{"formula": "scheelite-type calcium selenate", "xc": "DFT-r2SCAN", "magnetic moment [μ_B/atom]": 0.0}
{"formula": "LiRhF4", "sg": "P2/c, No. 13", "xc": "DFT-r2SCAN", "magnetic moment [μ_B/atom]": 0.0}
{"formula": "B2TeSe4", "sg": "I4/m, No. 87", "xc": "r2SCAN+rVV10", "magnetic moment [μ_B/atom]": 0.0}
{"formula": "strontium dodecahydro-closo-dodecaborate", "sg": "P31c, No. 159", "xc": "DFT-r2SCAN", "magnetic moment [μ_B/atom]": 0.0}
{"formula": "GaAlHfS5", "sg": "P-3m1, No. 164", "xc": "r2SCAN+rVV10", "magnetic moment [μ_B/atom]": 0.0}
{"formula": "ScAg2Al", "sg": "Fm-3m, No. 225", "xc": "DFT-r2SCAN", "magnetic moment [μ_B/atom]": 0.0}
{"formula": "PtSnSe", "sg": "Pca21, No. 29", "xc": "r2SCAN+rVV10", "magnetic moment [μ_B/atom]": 0.0}
{"formula": "PmTeCl", "sg": "P4/nmm, No. 129", "xc": "r2SCAN+rVV10", "remark": "4f moments left out", "magnetic moment [μ_B/atom]": 0.0}
{"formula": "Lu3Al2F15", "sg": "P-1, No. 2", "xc": "DFT-r2SCAN", "magnetic moment [μ_B/atom]": 0.0}
{"formula": "strontium bromide", "sg": "Pmn21, No. 31", "xc": "DFT-r2SCAN", "magnetic moment [μ_B/atom]": 0.0}
{"formula": "VSi", "sg": "Cmcm", "xc": "DFT-r2SCAN", "magnetic moment [μ_B/atom]": 0.0}
{"formula": "CaIn2SnO6", "sg": "R3, No. 146", "xc": "DFT-HSE06", "magnetic moment [μ_B/atom]": 0.0}